DFT results

bismuth in place of an tantalum atom in amorphous Ta50C25N25, averaged over the different sites by r²SCAN (remark: not checked against measurements; a learned potential made the glass) -> formation energy of the substitutional atom, bulk Bi and Ta references 4.82 eV
ZrN [Fm-3m], free-standing 1.07 nm diameter [110] nanowire, 24 atoms per repeat, as Zr12N12 by r²SCAN (remark: magnetic here, unlike the bulk, perhaps spuriously) -> mean change in bond length after relaxation, relative to the as-cut structure -2.0 %, largest center-to-center distance between atoms across the nanowire 9.7 Å
reaction Ir(EtCp)(CO)2* → Ir(cyclo[C(CHCH3)CHCHCHCH])(CO)2* + H* on Ir(111) precovered with 1.9 (EtCp) per nm², surface cell area 1.61 nm² by harmonic transition-state theory on RPBE//rev-vdW-DF2 (remark: may be too fast, as any rise to the separated fragments isn't counted) -> base-10 logarithm of the reaction probability per incident gas molecule at 300 °C, if not blocked by the layer -11.5
a 4-atom Pd cluster on monolayer 1T-PtSe2, lowest form found, unreacted with the surface by rev-vdW-DF2 (remark: the same calculation in r2SCAN+rVV10 missed its lab check; rests on an intact structure that is metastable against reacting with the surface) -> energy required to detach a single atom from the cluster onto the bare surface as an isolated adatom 0.45 eV, energy cost of dividing into two surface-bound clusters with 2 and 2 atoms 0.72 eV
bare In0.5Ga0.5As(110) slab, etch step *AsH2 + *AsH → *As + AsH3(g) (AsH3 forming from AsH2 and a neighbouring AsH; once the site has reacted with 3 HBr), 1.46 nm² surface cell by HSE06-D3(BJ)//r2SCAN+rVV10 (remark: not checked against measurements; the alloy is an ordered stand-in; the initial surface may have a lower form; the product's form varies between like surfaces) -> rxn energy (to sep. products) 2.20 eV, reaction energy to the pre-desorption adsorbed state 1.08 eV
wurtzite aluminium nitride [P63mc, hexagonal], complex formed by an interstitial H atom and substitutional Ga on the Al site (H_i–Ga_Al), charge -1, Cs symmetry, atom: the defect's H, with 3 Al as neighbours by r²SCAN -> maximum eigenvalue of the atom's 3×3 on-site Hessian block (all other atoms frozen) 10.5 eV/Å², middle eigenvalue of the on-site force-constant matrix with all other atoms held fixed 10.5 eV/Å², self-force constant along the softest principal axis with the rest of the lattice frozen 6.83 eV/Å², E_ZP(H) − E_ZP(D) in the harmonic approximation 85 meV
clean monoclinic ZrO2(-111) surface, reaction Zr(CF3COO)2* + CF3COOH(g) → Zr(CF3COO)3* + H* (on O) at a top Zr atom (originally bonded to 6 O), 1.33 nm² surface cell by r2SCAN+rVV10 (remark: not checked against measurements; a state may be metastable) -> ΔE of ligand uptake -2.03 eV
In(acac)3 adsorbed on hydroxylated bixbyite In2O3(111), with 3.4 bridging OH per nm², molecular adsorption, coverage 0.56 nm⁻² by r2SCAN+rVV10 in VASP (remark: not checked against measurements; partly dissociated, with a bond stretched by over 18%; a bond of the surface opens) -> adsorption energy (negative if bound) -2.47 eV
4H-carborundum, complex formed by substitutional Sc on the Si site and substitutional Sc on the Si site (Sc_Si–Sc_Si), both on k sites of Si, spin moment 0 μB in charge state 0 and 1 μB in charge state -1, metastable in charge state -1 by DD-r2SCAN (remark: the spin is unsure; may be a broken-symmetry spin state; such values missed their lab check) -> E_em for electron capture at q = 0 (vertical, if radiative) 2.35 eV, vertical absorption energy for exciting an electron from the defect at charge -1 to the conduction band 3.18 eV, vertical emission energy for radiative hole capture at charge state -1 0.32 eV, vertical absorption energy for exciting a valence band electron to the defect at charge 0 1.15 eV
(101) α-cristobalite SiO2 bearing 4.9 OCH3 groups per nm², etch step (*O)3Si(OCH3) + H2O(g) → (*O)3Si(OH) + CH3OH(g) (H2O replacing OCH3), 1.63 nm² surface cell by rev-vdW-DF2//r2SCAN+rVV10 (remark: not checked against measurements) -> E_ads of the reactant (negative if bound) -0.42 eV, ΔE (separated reactants → separated products) 0.17 eV, energy of reaction for the most favourable site examined, with reactants and products at infinite separation 0.08 eV, E(adsorbed products) − E(separated reactants) -0.21 eV, energy required to desorb the volatile reaction product 0.38 eV
clean (10-10) surface of GaN, surface Ga atom (bonded to 3 N, and to I of the adsorbate; 0.2 Å below the adsorbate-free surface's top heavy atom; one of 2 alike) beside intact adsorbed SiH2I2, areal coverage of 1.01 per square nanometer by PBEsol ΔSCF on r2SCAN+rVV10 geometries (remark: its lab check passed, but had no case like this; at best metastable, as a reacted form is lower) -> Ga 2p3/2 CLS relative to the substrate component 0.49 eV
Al(CH3)2Cl adsorbed on Al-terminated θ-CuAl2(001) precovered with 2.2 Me-amd per nm², 1.83 nm² cell, Me-amd: N,N'-dimethylacetamidinate by optB88-vdW//rev-vdW-DF2 (remark: the same calculation in rev-vdW-DF2 missed its lab check on clean surfaces; the layer rearranges into a lower form than its reference) -> adsorption energy E_ads (negative = bound) -1.68 eV
SnCl2 + SiH2Cl2 → SnHCl + SiHCl3 (gas-phase ligand exchange) by transition-state theory with Eckart tunneling on PBE0-D3(BJ)//ωB97X-D3(BJ) (remark: not checked against measurements) -> log10 k_HPL at 100 °C (k in cm³/molecule/s) -22.0, log10 k_HPL at 200 °C (k in cm³/molecule/s) -20.5, log10 k_HPL at 300 °C (k in cm³/molecule/s) -19.5, log10 k_HPL at 400 °C (k in cm³/molecule/s) -18.8
amorphous In-Zn-O with In:Zn = 1:2, In atom (bonded to 4 O; to 5 O without the defect; 2.54 Å from the defect) at an O vacancy (charge +2; the missing O was bonded to 2 In and 2 Zn; nearest metals Zn at 2.2 Å, In at 2.5 Å, In at 2.6 Å, Zn at 2.7 Å and Zn at 3.1 Å) by LAK on r2SCAN geometries (remark: such values missed their lab check, which had only other elements; a learned potential made the glass) -> indium-115 quadrupolar coupling C_Q 250 MHz
HfO2 (amorphous) on WSe2 (monolayer), W atom (bonded to 5 Se at 2.47 to 2.52 Å; 2.9 Å from the defect's centre; 3.0 Å into the monolayer WSe2 from the other interface) at a Se vacancy with added 2 F (charge -1; spin moment 1 μB; 1.3 Å into the monolayer WSe2 from the interface) in a stack by HSE06 ΔSCF on HSE06+D3(BJ) geometries (remark: atoms' shifts narrowly missed their lab check; one small model of the interface; the mean of any spin-split line) -> W 4f BE shift with respect to the mean line of pristine 1L WSe2 -0.42 eV
hydroxylated α-Al2O3(0001), with 15.3 bridging OH per nm², reaction O-H* + AsCl3 → O-AsCl2* + HCl (first ligand exchange), 1.37 nm² cell by HSE06-D3(BJ)//r2SCAN+rVV10 -> computed gap between the highest occupied and lowest unoccupied levels of the unreacted thin slab (surface states included) 5.65 eV, top of the slab's occupied states referenced to vacuum before the step -6.32 eV, E_LUMO − E_vac of the slab before reaction -0.67 eV, computed thin-slab E_g including surface states after reaction and desorption of any gaseous byproduct 5.70 eV, top of the slab's occupied states referenced to vacuum after the step once any gaseous product has left -7.32 eV, E_LUMO of the reacted slab vs. vacuum (any gas-phase product removed) -1.62 eV
a single Zn adatom on bare β-Si3N4(0001) by r2SCAN+rVV10 (remark: this method missed its lab check on metal adatoms; the adatom is metastable, as it's lower once it enters or rearranges the surface; it lies within the top layers, so is no ordinary adatom; relaxed in another spin state, of nearly the same energy; the surface is metastable, as it has a lower form) -> E_b of the adatom relative to the free atom (negative = bound) -1.887 eV
bare (111)-oriented rhodium surface, surface Rh atom (bonded to 9 Rh, and to 2 C of the adsorbate; 0.2 Å above the adsorbate-free surface's top heavy atom; one of 2 alike) beside intact adsorbed Ru(EtCp)2, areal coverage of 1.01 per square nanometer by r2SCAN ΔSCF on r2SCAN+rVV10 geometries (remark: its lab check passed, but had no case like this; partly dissociated, with a bond stretched by over 18%) -> Rh 3d5/2 core-level binding energy (CLBE, Fermi-level reference, aligned to one measured peak) 307.19 eV, Rh 3d5/2 CLS relative to the substrate component -0.03 eV, Rh 3d5/2 initial-state shift vs. the substrate line -0.29 eV, core-hole screening contribution to the Rh 3d5/2 BE shift relative to the substrate signal 0.26 eV
free-standing (01-11) La2O3 slab (hexagonal, P-3m1) comprising 6 cation layers, 2×1 slab with HF adsorbed on both sides, 3 per 55 Å² on each, indexed to a 3.9 × 3.9 × 6.1 Å cell by r2SCAN+rVV10 (remark: not checked against measurements) -> ⟨d_M–F⟩ for surface μ_2-F 2.39 Å, avg. Bader charge of surface F (CN = 2) -0.81 e, ⟨d_M–F⟩ for surface μ_3-F 2.50 Å, avg. Bader charge of surface F (CN = 3) -0.83 e, ⟨d_M–F⟩ for surface μ_5-F 2.73 Å, avg. Bader charge of surface F (CN = 5) -0.84 e
the reaction Ru(tmm)(CO)3* → Ru(CH2C(CH)CH2)(CO)3* + H* on Ru(10-15) precovered with 8.9 CO per nm², 1.69 nm² cell, tmm: trimethylenemethane by rev-vdW-DF2 (remark: this method missed its lab check on clean surfaces' barriers; an adsorbed state may be short-lived) -> barrier height from the adsorbed reactant to the transition state 1.04 eV
anatase-phase TiO2 with 1 Ti replaced by Sb and 1 O replaced by N in a cell of 16 formula units, most stable of the arrangements considered, mechanically free, symmetry Pm by r2SCAN+rVV10 (remark: not checked against measurements) -> average Ti bond length 1.948 Å, shortest Ti bond length 1.866 Å, CN_eff(Ti) 5.9, maximum deviation of titanium from its ideal crystallographic position 0.11 Å, average Sb bond length 1.983 Å, shortest Sb bond length 1.949 Å
O vacancy near the amorphous SiO2/β-Ga2O3(010) interface, 5.8 Å into the amorphous SiO2 from interface 1, at a site bonded to 2 Si, Fermi level at the VBM of β-Ga2O3, against O2 molecules by HISS (remark: one site in one model; not checked against measurements) -> ΔH_f (q = +1) 3.43 eV, ΔH_f (q = 0) 5.90 eV
tetragonal PbTiO3 [P4mm], Rh on Ti's site by DD-RSH-CAM (remark: less sure for a partly filled d or f shell; a lower state may be missing) -> charge-state transition level (2-/-) referenced to the VBM 2.23 eV, charge-state transition level (2-/-) under the CBM 1.63 eV, charge-state transition level (3-/2-) referenced to the VBM 3.35 eV, charge-state transition level (3-/2-) under the CBM 0.51 eV
clean monoclinic HfO2(-111) surface, Cl atom (in ClOS; bonded to S, and to Hf of the surface) of reacted SOCl2 (split into ClOS (on Hf and O) and Cl (on Hf)), areal coverage of 0.76 per square nanometer by PBEsol ΔSCF on r2SCAN+rVV10 geometries (remark: its lab check passed, but had no case like this; other products may be lower) -> Cl 2p3/2 core-level binding energy (CLBE, from the surface's pre-adsorption vacuum level, aligned to one measured peak) 204.13 eV
gallium aluminum antimonide (GaAlSb2) [P-4m2, tetragonal], substitutional Hf on the Al site (Hf_Al), chemically ordered alloy by HSE -> shortest Hf–Sb separation, defect charge +1 2.80 Å, off-centre displacement of the Hf atom at charge +1 0.03 Å, shortest Hf–Sb separation, defect charge 0 2.79 Å, off-centre displacement of the Hf atom at charge 0 0.04 Å
monoclinic ZrO2 [P21/c], Ge on Zr's site next to Hf on Zr's site, charge 0, atom: Hf with 7 O at 2.04 to 2.24 Å, part of the defect by HSE06 ΔSCF on r2SCAN geometries (remark: such values missed their lab check, which had only other elements; the frozen core may make Hf's shifts 10 to 20% too large) -> Hf 4f core-level shift with respect to Hf_Zr in the 0 charge state -0.04 eV
oxygen vacancy with an added hydrogen atom near the interface of monoclinic HfO2(001) deposited on amorphous SiO2, distance from interface 1 into the amorphous SiO2: 2.0 Å by r²SCAN (remark: one site in one model; shallow levels aren't counted; the passivant doesn't stay bonded at the defect; includes a wider rearrangement of the stack) -> preferred charge state with E_F at the top of the valence band of monoclinic HfO2 3 e, lowest-formation-energy charge state for E_F at the conduction band edge of m-HfO2 -1 e
amorphous In-Ga-Zn-O (In:Ga:Zn = 1:3:6), O vacancy holding one H (charge 0; as H on metal; the missing O was bonded to 1 Ga and 3 Zn; nearest metals Ga at 1.8 Å, Zn at 1.9 Å, Zn at 2.4 Å, Zn at 2.7 Å and Ga at 2.9 Å) by HSE (remark: not checked against measurements; a learned potential made the glass; it may ionize in a larger cell) -> energy relative to the average of the two neighboring charge states (positive if this form is never stable) 1.41 eV
gas-phase ligand exchange Rh(C2H4)2(acac) + AlCl3 → Rh(C2H4)2Cl + Al(acac)Cl2, acac: acetylacetonate by PW6B95-D3(BJ)//ωB97X-D3(BJ) (remark: not checked against measurements) -> TS enthalpy at 298 K relative to separated reactants (singlet pathway, step 2 of 2) -142.5 kJ/mol
sinoite (disilicon dinitride oxide), complex formed by substitutional C on the N site and substitutional Al on the Si site (C_N–Al_Si), charge 0, atom: O with 1 Si at 1.59 Å and 1 Al at 1.69 Å, 1.7 Å from the defect by HSE06 ΔSCF on r2SCAN geometries (remark: such values missed their lab check) -> O 1s binding energy shift with respect to the pristine bulk -1.07 eV
HfO2 + 6.25 at.% Ca + 12.5 at.% Nb (cation basis), orthorhombic Pbca, antipolar, unstressed, disorder represented by a single Hf26Nb4Ca2O64 quasirandom cell by r²SCAN (remark: not checked against measurements) -> shortest axis of the pseudocubic unit cell 5.005 Å, intermediate axis length of the pseudocubic unit cell 5.071 Å, long-axis lattice parameter of the pseudocubic cell 5.232 Å
amorphous InGaZnO4 with 6.9 OH/nm², band of the Si-H stretch of SiH2 bonded to two O (the higher in wavenumber of 2 such; one mode per cell) at the reacting site after the step O-H* + O-SiH2(NHtBu)* → (O)2SiH2* + tBuNH2 (earlier: SiH2(NHtBu)2 binds at O-H and loses NHtBu as tBuNH2), cell area 1.2 nm² by r2SCAN+rVV10 (remark: such values missed their lab check in r2SCAN+rVV10; one small patch, and a learned potential made the glass; the product may have lower forms) -> ω_harm 2213 cm-1, anharmonic frequency (Morse estimate) 2135 cm-1, harmonic wavenumber after deuteration (H → D) 1591 cm-1